DFT results

SiO2(101) (α-cristobalite, 4.9 single silanols/nm²), band of the rock of CH3 bonded to Si (mixed with the antisymmetric Si-C stretch of CH3 bonded to Si; the 2nd highest in wavenumber of 3 such; 2 modes per cell) at the reacting site before the step O-SiMe3* + SiH(NMe2)3 → O-SiH(NMe2)2* + SiMe3(NMe2) (earlier: SiMe3(NMe2) binds at O-H and loses NMe2 as HNMe2), simulation cell of 1.6 nm²
functional: r2SCAN+rVV10
remark: not checked against measurements
infrared intensity (per cell, field normal to the surface): 0.1 km/mol

fluorinated monoclinic HfO2(-111), with 18.3 F per nm², top Hf atom (originally bonded to 6 F; already out on the surface, 6.3 Å from its lattice site) carrying 1 DME (DME = 1,2-dimethoxyethane), in a rebuilt form of the surface, 1.31 nm² cell
functional: r2SCAN+rVV10
remark: includes a rearrangement of the surface; the surface has many rebuilt forms, and lower ones may exist; the surface is metastable, as it has a lower form
Bader charge of the Hf atom: 2.86 e
total Bader charge of the ligands: 0.21 e
outward displacement of the Hf atom: -0.08 Å
length of the Hf atom's shortest bond to the surface: 2.12 Å
number of the Hf atom's remaining bonds to the surface: 3

low-density a-InGaZnO4 (ρ = 5.24 g/cm³), In atom (bonded to 5 O; 3.56 Å from the defect) at an O vacancy with one H 4.2 Å away (charge -1; as H on metal; the missing O was bonded to 2 In and 1 Zn; the metals nearest to the vacant site are In at 1.6 Å, In at 1.8 Å, Zn at 2.2 Å, Zn at 2.6 Å and In at 3.4 Å)
functional: LAK on r2SCAN geometries
remark: such values missed their lab check, which had only other elements; a learned potential made the glass; metals trap two of the electrons, and in HSE06 such forms are almost never as stable as charge +1
quadrupole coupling C_Q of ¹¹⁵In: -394 MHz

transition state for conversion of SiHCl(CH3)2 and H2 into SiH2ClCH3 and CH4 by homogeneous vapor-phase protonolysis, singlet pathway
functional: ωB97X-D3(BJ)
H-C distance (forming bond): 1.31 Å
H-C Mayer bond order (forming bond): 0.41

amorphous In-Zn mixed oxide with a molar In-to-Zn ratio of 1:3, O atom (of those within 4 Å) whose 1s level changes most at an O vacancy (charge 0)
functional: HSE06 ΔSCF on r2SCAN geometries
remark: not checked against measurements; a learned potential made the glass; most sites may ionize in a larger cell; some sites aren't minima in HSE06; some sites include a lasting rearrangement of the glass
core-level O 1s binding-energy shift (relative to its element's mean in the defect-free film, mean over 27 sites): -0.05 eV
core-level O 1s binding-energy shift (relative to its element's mean in the defect-free film, lowest of 27 sites): -0.89 eV
core-level O 1s binding-energy shift (relative to its element's mean in the defect-free film, highest of 27 sites): 0.83 eV
scatter (1σ) of the core-level O 1s binding-energy shift (over 27 sites): 0.36 eV
core-level O 1s binding-energy shift (relative to its element's mean in the defect-free film, mean over the 3 sites where it's bonded to 2 In and 2 Zn): -0.21 eV
core-level O 1s binding-energy shift (relative to its element's mean in the defect-free film, mean over the 4 sites where it's bonded to 3 In and 1 Zn): -0.31 eV

hexagonal NbSi2 (niobium disilicide) (P6_222, no. 180), Na interstitial
functional: optB86b-vdW on r2SCAN geometries
remark: not checked against measurements; it pushes an atom of Si off its site
solution energy (against bulk Na): 5.88 eV

GaAlAs2 (space group P-4m2) in which C replaces 3.12% of the As atoms (6.8×10²⁰ cm⁻³), long-range-ordered alloy, regularly spaced neutral dopants, constrained to the pristine r2SCAN cell, no SO coupling
functional: LAK on r2SCAN geometries
remark: not checked against measurements
number of free holes per dopant: 1

NbAl3 (I4/mmm), D022 structure, in shear on (001) along [110], other stresses relaxed
functional: r2SCAN meta-GGA
lowest phonon frequency (over a small supercell's wavevectors without the translations, negative if imaginary, at 14% shear strain): 3.40 THz
lowest phonon frequency (over a small supercell's wavevectors without the translations, negative if imaginary, at 17.5% shear strain): 2.33 THz

vitreous GeSe, reaction Ge-Se + NH3 → Ge-NH2 + H-Se of one molecule with one Ge-Se bond, single 2.43 Å Ge-Se bond singled out for a low TS, attacked Ge center bearing 2 Se and 2 Ge, outgoing Se attached to 2 Ge with its other bond 94° from the one that breaks
functional: r2SCAN+rVV10
remark: this method missed its lab check on reaction energies; a learned potential made the glass; other bonds change too
free energy of reaction (each gas at 1 bar, 25 °C): 0.88 eV
free energy of reaction (each gas at 1 bar, 400 °C): 1.50 eV
free energy of reaction (each gas at 1 bar, 900 °C): 2.26 eV

wurtzite GaN (P63mc), Mn on Ga's site next to interstitial Be, charge +2, spin 2, about Cs symmetry, nucleus: Be with 3 N at 1.64 to 1.68 Å and 6 Ga at 2.24 to 2.61 Å, part of the defect, 3.84 Å from the atom with the most spin
functional: HSE06 hybrid DFT
principal ⁹Be hyperfine value (smallest in size): -0.92 MHz
principal ⁹Be hyperfine value (middle in size): -0.94 MHz
principal ⁹Be hyperfine value (largest in size): -1.68 MHz

zircon-type hafnium orthosilicate, pair made of a Hf-site vacancy and a P-on-Si substitution, charge 0, spin 1/2, about C1 symmetry, nucleus: O with 1 Si at 1.63 Å and 2 Hf at 2.10 to 2.33 Å, 2.76 Å from the atom with the most spin
functional: DD-PBE0 on HSE06 geometries
remark: this charge is never the stable one
isotropic ¹⁷O hyperfine coupling a: -6.36 MHz
axial ¹⁷O hyperfine coupling b (A∥ = a + 2b): -5.27 MHz
net spin on the atom (in its Voronoi cell): 0.027 electrons

reaction Ti(CH3)Cl3* → Ti(CH3)Cl2* + Cl* on Al-terminated γ-TiAl(110) precovered with 8.8 H per nm², A = 1.37 nm²
functional: rev-vdW-DF2
remark: this method missed its lab check on clean surfaces' barriers
activation barrier from the adsorbed reactant: 0.56 eV
energy of the transition state relative to the gas-phase reactant: -1.86 eV
energy of the transition state less that on the clean surface, both relative to the gas: -0.05 eV